Computed values

Compound  Symmetry  System  Method  Calculated band gap [eV]  observed
W₃MoSe₄Te₄  Pm, #6  -1.2% axial strain in the [100] direction  HSE06@PBE  1.30  -
wurtzite cadmium(II) oxide  -  -  HSE03  0.90  CdO (Fm-3m): optical gap = 2.3 eV
KLaTi₂O₆  Amm2, #38  in the KLaZr₂O₆ lattice  PBE0  4.54  -
cesium hexafluoroniobate  R3̄, #148  -  GLLB-SC  9.11  -
SrCaHfSnO₆  F4̄3m, #216  -  HSE06@PBE  5.62  -
B₃P₂As  Imm2, #44  -  PBEsol  1.02  -
Sr₃SeTe₂  P6̄m2, #187  -  HSE06  2.71  -
BaZnAsF  P4/nmm, #129  under uniaxial strain of -2.4% in the [100] direction, other dimensions fixed  r²SCAN  0.56  -
CuInBi  I4mm, #107  in the CuInSn lattice  r2SCAN+rVV10  0.00  -
Sr₂RuNbO₆  P4/mmm, #123  under 1.5 GPa pressure  revPBE  0.00  -
GeS  -  sheet, +1.5% biaxial strain in its plane  HSE06@PBE  2.62  -
In3GaSe3S  P3m1  +2.25% shear strain between [1-100] and [0001]  r2SCAN+rVV10  0.90  -
Sc₂Ge₂Te₅  P3̄m1, #164  under uniaxial strain of +3% in the [11̄00] direction, other dimensions fixed  PBEsol0  1.61  -
α-hafnium nitride bromide  -  under 4 GPa pressure  PBE0@PBE  3.97  -
CuIn2Sn2  C2/c  -4.5% uniaxial strain along [010], other dimensions held  PBE  0.00  -
w-boron nitride  P6₃mc, #186  -  HSE06  6.64  BN (hexagonal, P63/mmc): band gap = 5.96 eV (indirect)